Simulation summary

compound & system & theory & remark & result \\
\hline
hafnon (HfSiO$_4$) & Al atom occupying a Hf lattice site & DD-RSH-CAM & a further charge may be stable; this method missed its lab check & max. stable charge state q 1 e; lowest stable charge state q -1 e \\
hexagonal InN & Mg atom occupying an In lattice site & DFT-HSE06 & - & nearest-neighbor Mg-N distance (charge state 0) 2.10 Å; off-center displacement of Mg (charge state 0) 0.01 Å; nearest-neighbor Mg-N distance (charge state -1) 2.11 Å; off-center displacement of Mg (charge state -1) 0.01 Å \\
4H-SiC & $\mathrm{Vac_{C}}$-mediated $\mathrm{B_{C}}$ diffusion, path: the lowest for long-range travel within one plane, charge +1 & DFT-HSE06 & a rival form or path lies close; not checked against measurements & lowest principal value of the migration dipole tensor, P$_{saddle}$ − ⟨P$_{ground}$⟩ with the ground state averaged over its orientations (positive when it dilates the lattice) -12.1 eV; middle eigenvalue of ΔP = P$_{saddle}$ − ⟨P$_{ground}$ state⟩, with ⟨ ⟩ the average over orientations (positive for lattice expansion) -1.7 eV; ΔP$_{max}$, largest principal elastic dipole of the transition state after subtracting the orientation-averaged ground-state dipole (positive for dilatation of the crystal) 23.9 eV \\
low-density amorphous structure of InGaZnO$_4$ at 5.53 grams per cubic centimetre & In atom (bonded to 5 O; 3.73 Å from the defect) at interstitial H (charge -1; as H on metal; nearest metals Zn at 1.7 Å, Zn at 1.7 Å, Ga at 3.3 Å, Zn at 3.5 Å and In at 3.7 Å) & DFT-r2SCAN & such values missed their lab check, which had only other elements; a learned potential made the glass; usually not the lowest form at this charge; the sign means little, as η is near 1 & nuclear quadrupole interaction constant C_Q(¹¹⁵In) -157 MHz; asymmetry parameter η of the electric field gradient tensor 0.90 \\
O vacancy near the interfaces of ZrO$_2$ over SiO$_2$ on Si(001) & 2.2 Å into the amorphous SiO2 from interface 1, the upper (001) face of Si against SiO2, at a site bonded to 2 Si, Fermi level at the VBM of Si, against O2 molecules & HISS & one site in one model; not checked against measurements & formation energy of the defect with charge q = 0 5.91 eV \\
one Ga atom on free-standing pristine monolayer 1T-TiS2 & - & HSE06+rVV10 on r2SCAN+rVV10 geometries & the same calculation in r2SCAN+rVV10 missed its lab check & E$_{bind}$ at the most favourable binding site, free-atom reference, positive when bound 2.81 eV; relative energy of the permeation transition state (reference: isolated atom) 0.39 eV \\
aqueous reaction in which ethaneperoxoic acid oxidizes GeF$_3$-H at its Ge–H bond & stepwise oxidation mechanism, 3 additional explicit waters, etchant concentration 1 mol/L & r2SCAN-D4/SMD//B3LYP-D4 & this method missed its lab check; ωB97M-V's barriers for Ge and SiGe are far above those from measured etch rates & Gibbs free energy of activation ΔG‡ at 25 °C for the greatest climb from the reactants or any previously reached minimum 51.6 kJ/mol; log10(k$_{Eyring}$/s⁻¹) per bond at 25 °C with 1 mol/L etchant 3.8 \\
non-crystalline In–Ga–Zn oxide with [In]:[Ga]:[Zn] = 2:1:1 & Zn atom (bonded to 4 O; 3.91 Å from the defect) at an O vacancy holding two H (charge +2; as one H on metal and a hydroxyl; the missing O was bonded to 2 In and 2 Zn; nearest metals Zn at 1.9 Å, In at 2.2 Å, In at 2.2 Å, Zn at 2.6 Å and Zn at 3.5 Å) & HSE06 on r2SCAN geometries & such values missed their lab check; a learned potential made the glass; the sign means little, as η is near 1 & ⁶⁷Zn quadrupole coupling C_Q (eQV_zz/h) -17.4 MHz \\
the gas-phase reaction Ta(OtBu)5 + NH3 → Ta(NH2)(OtBu)4 + tBuOH & - & PBE0-D3(BJ) & - & magnitude of the imaginary frequency at the transition state 622 cm^-1; TS N-H bond distance (cleaving bond) 1.412 Å; TS Ta-O bond distance (cleaving bond) 2.244 Å; d$_{TS}$(O-H), forming bond 1.116 Å; d$_{TS}$(Ta-N), forming bond 2.191 Å \\
aqueous cleavage of the Si-O bond of Si(OH)2-O in the ring Si(OH)2O(Si(OH)2O)3 (a cluster model of SiO2) by HF & 3 additional explicit water molecules, 1 M etchant, associative pathway, not the lowest path found & LC-ωPBE-D3(BJ)/SMD//B3LYP-D4 & this method missed its lab check & Gibbs free energy of activation ΔG‡ at 25 °C for the greatest climb from the reactants or any previously reached minimum 62.3 kJ/mol \\
gaseous SiF2(OiPr) & name: difluoro(isopropoxo)silicon & r2SCAN-D4//ωB97X-D3(BJ) & not checked against measurements & vertical IP 9.14 eV; adiabatic ionization potential 7.66 eV; EA_v 0.96 eV; adiabatic electron affinity (AEA) 1.82 eV; E(neutral) − E(anion) at the anion's equilibrium geometry 2.71 eV \\
AlH(acac) adsorbed on Al-terminated RuAl(100) & acac: acetylacetonate & RPBE//rev-vdW-DF2 & the same calculation in rev-vdW-DF2 missed its lab check & E$_f$ (vs. Al(s), CH$_4$(g), H$_2$O(g), H$_2$(g)) 4.12 eV \\
the third transition state in the aqueous cleavage of the Si-N bond of Si(NH2)3-N(SiH3)2 (a cluster model of silicon nitride) by water (helped by H2SO4) & 3 further explicit waters, etchant at 1 mol/L, its parts already together, associative path; at this point: H transfer & ωB97M-V/SMD//B3LYP-D4 & - & Wiberg bond order between the central Si and the leaving N 0.59; net atomic charge of the silicon centre from intrinsic atomic orbitals 1.73 e; net atomic charge of the leaving N from IAO population analysis -1.22 e \\
gaseous IrOF3 & name: trifluorooxoiridium & PBE0-D3(BJ)//ωB97X-D3(BJ) & - & ΔE(singlet → triplet) excluding zero-point energy 0.16 eV \\
cubic GaAs & vacancy–H complex ($\mathrm{Vac_{As}}$–$\mathrm{H_{i}}$), charge 0, atom: As with 4 Ga at 2.41 to 2.49 Å, 4.0 Å from the defect & r2SCAN ΔSCF & such values missed their lab check; one k-point can split like atoms by about 0.3 eV & As 3d core-level shift (CLS) referenced to the ideal bulk crystal 0.19 eV; initial-state contribution to the As 3d core-level shift relative to the perfect crystal 0.22 eV; final-state relaxation contribution to the As 3d BE shift from the perfect-lattice value -0.03 eV \\
step in which adsorbed NH$_2$ and adsorbed O react to give adsorbed NH and adsorbed OH on W(110) & - & RPBE//rev-vdW-DF2 & - & activation barrier from reactants adsorbed at infinite separation 1.23 eV \\
post-reaction complex for the gas-phase ligand metathesis Ti(CH$_3$)Cl$_3$ + AlH$_3$ → TiH(CH$_3$)Cl$_2$ + AlH$_2$Cl & spin-zero state & ωB97X-D3(BJ) & - & entropy change from the isolated reactants at 298 K and 1 bar -139.7 J/(mol K); length of the additional Ti-Al bond between the two reactants 2.73 Å; Mayer bond order of the extra titanium–aluminum bond connecting the two reactant fragments 0.46; length of the additional Ti-H bond between the two reactants 1.85 Å; Mayer bond order of the extra titanium–hydrogen bond connecting the two reactant fragments 0.46; Σq_Hirshfeld (atoms of reactant 1) -0.10 e \\
zinc-blende SiC (3C, F-43m) with 3.12% P substitution on the Si sublattice (1.5×10²¹ dopants/cm³) & periodically doped with neutral impurities, r2SCAN cell parameters from before doping, excluding SOC & HSE06 on r2SCAN geometries & not checked against measurements & E$_F$ − E$_C$ (rigid-band approximation, undoped host at the same electron concentration) 0.658 eV; electronic density of states at E$_F$ from the undoped band structure, rigidly filled with the same number of conduction electrons 3.9e+21 per eV per cm³ \\
the aqueous equilibrium [MoO3(OH)]⁻ + HF ⇌ [MoO3F(H2O)]⁻ & - & ωB97M-V/C-PCM//B3LYP-D4 with no outer waters & not checked against measurements, and ωB97M-V/SMD's mean absolute error on binding constants is 8.1 log units & log10 equilibrium constant (25 °C) 3.3 \\
pristine Mo(110) & C atom (bonded to O and Mo, and to 3 Mo of the surface; C-O 1.36 Å, C-Mo 2.51 Å, C-surface Mo 2.02 to 2.28 Å; one of 2 alike) of intact adsorbed Mo(CO)6, adsorbate coverage of 0.89 per nm² & r2SCAN ΔSCF on r2SCAN+rVV10 geometries & not checked against measurements; partly dissociated, with a bond stretched by over 18% & C 1s core-level shift (work function of the adsorbate-free surface added) with respect to C bound to O and Mo in gaseous molybdenum hexacarbonyl -4.54 eV; initial-state part of the C 1s shift (relative to C bonded to O and Mo in gaseous hexacarbonylmolybdenum, after adding the adsorbate-free surface's work function) -0.99 eV; final-state (screening) part of the C 1s shift (relative to C bonded to O and Mo in gaseous hexacarbonylmolybdenum, after adding the adsorbate-free surface's work function) -3.55 eV \\
amorphous In-Ga-O with In:Ga = 2:1 & O atom (bonded to 1 In and 3 Ga; 2.89 Å from the defect) at interstitial H (charge -1; as a hydroxyl; nearest metals Ga at 2.4 Å, In at 2.5 Å, Ga at 2.6 Å, In at 2.6 Å and In at 2.7 Å) & LAK on r2SCAN geometries & such values missed their lab check; a learned potential made the glass; metals trap two of the electrons, and in HSE06 such forms are almost never as stable as charge +1 & ¹⁷O C_Q 2.48 MHz \\
H-terminated Si(111) & reaction BH3(g) + H* → BH2* + H2(g) (exchange with a surface group; the two bonds swap partners) at a surface Si atom, periodic surface cell, 1.15 nm² & r2SCAN+rVV10 & - & interatomic distance of the newly created B-Si bond in the reaction product 1.98 Å \\
originally bare rutile-type TiO$_2$(110) slab with 7.8 O nm⁻² removed and 2 Cl added in place of each & 1.15 nm^2 surface supercell & r2SCAN+rVV10 & a rebuilt layer, which a real surface needn't reach; sensitive to the slab's thickness & total number of ruptured back bonds in the cell 5 \\
intermediate in the aqueous cleavage of the Si-O bond of Si(OH)2-O in the ring Si(OH)2O(SiH2O)4 (a cluster model of SiO2) by F⁻ & 3 further explicit waters, etchant at 1 mol/L, associative path; at this point: adduct & B3LYP-D4/C-PCM & - & r(Si–O_leaving) 1.745 Å; new Si–F bond length 1.769 Å; angle between the newly formed bond and the leaving-group bond 179 ° \\